DFT results

compound; space group; case; functional; remark; result; expt.
Mg2AgZn; Fm-3m, #225; neutral magnesium on the silver site, 32-atom host supercell; PBE+D3(BJ); -; D(E) averaged from about 0.4 eV below to about 0.4 eV above EF 0.304 states/eV per atom; -
wurtzite GaSb; -; (10-10) slab, 3.8 Å thick film; PBE; -; electron affinity 3.8 eV; GaSb (F-43m): electron affinity = 4.06 eV (approximate value)
GeSi13; R3m, #160; -; HSEsol; doubtful: the k-points may have missed a band edge, or a crossing of bands; "calculated widest DOS gap near the Fermi level EF 1.187 eV; calculated HOMO-LUMO gap 1.187 eV"; -
TiNbSi4; C2; Ta substituting for Ti, 1 in 5; SevenNet-0 (machine-learned potential); -; substitutional energy 0.4 eV; -
ZrSnSe4; P2/m, #10; -; PBE+D3(BJ); -; D(E) averaged from about 0.4 eV below to about 0.4 eV above EF 0.246 states/eV per atom; -
L12 TiZn3; Pm-3m, #221; -; RPBE; -; calculated VBM–CBM gap 0.0 eV; -
Ag3In; P-3m1; neutral Ag-on-In antisite, 36-atom cell, Ag-rich; PET-OMat-S (machine-learned potential); -; formation enthalpy -0.1 eV; -
Cd2ZnS3; C2, #5; -; r2SCAN; -; "lattice parameter a 12.68 Å; b lattice parameter 5.716 Å; cell parameter along the c axis 8.088 Å; mass density 4.598 g/cc; avg. NN distance rNN 2.422 Å; lattice angle β of the conventional cell 107.8 °"; -